| Formula | Space group | Case | Functional | Result |
|---|---|---|---|---|
| FeAuF$_6$ | R-3 | - | r²SCAN+U | V$_{zz}$ at the Au nucleus -0.99 ×10²¹ V/m²; η of the EFG at Au 0.00; modulus of the gold nuclear quadrupole coupling e²Qq/h 13.1 MHz; maximum gold nuclear quadrupole resonance (NQR) frequency 6.53 MHz |
| Pt(SO$_4$)$_2$ | C2/m | 600 K | r²SCAN+rVV10 | four-phonon share of heat-carrying phonon scattering in per cent 13; coherence contribution to lattice thermal conductivity in percent 8 |
| UNiSi | Pnma | - | DFT-r2SCAN | nearest-neighbour Ni–Si distance 2.39 Å; nearest-neighbour U–Ni distance 2.82 Å |
| Fe$_2$Co$_3$Ir$_2$ | C2/m | - | r²SCAN + spin-orbit coupling | orbital moment per Fe atom for M ∥ [−0.16 0 1] 0.079 μ_B; orbital moment per Ir atom for M ∥ [−0.16 0 1] 0.009 μ_B; orbital moment μ$_L$ of Fe for b-axis magnetisation 0.078 μ_B; orbital moment μ$_L$ of Ir for b-axis magnetisation 0.026 μ_B |
| Ba$_3$Au$_2$Al$_4$ | C2/m | - | DFT-r2SCAN | V$_{zz}$ at the Au nucleus -16.3 ×10²¹ V/m²; η of the EFG at Au 0.75; modulus of the gold nuclear quadrupole coupling e²Qq/h 216 MHz; maximum gold nuclear quadrupole resonance (NQR) frequency 118 MHz |
| Eu$_2$(CN$_2$)F$_2$ | P-3m1 | - | r²SCAN + spin-orbit coupling | magnetic anisotropy energy density -0.41 MJ/m³; magnetocrystalline energy -0.15 meV per magnetic atom |
| Hf$_2$Fe$_3$Ir | R-3m | - | r²SCAN + spin-orbit coupling | orbital moment per Hf atom (M ∥ c) -0.048 μ_B; orbital moment per Ir atom (M ∥ c) 0.078 μ_B; orbital moment of Hf for a-axis magnetisation -0.044 μ_B; orbital moment of Ir for a-axis magnetisation 0.045 μ_B |
| EuAsO$_2$Br | P2$_1$/m | - | r²SCAN+U | Curie temperature 3.8 K; T$_{MFA}$ 6.3 K; Weiss temperature θ$_W$ 6.3 K; magnon band width 0.74 meV; magnon stiffness constant D 1.3 meV Å²; exchange stiffness constant 0.04 pJ/m |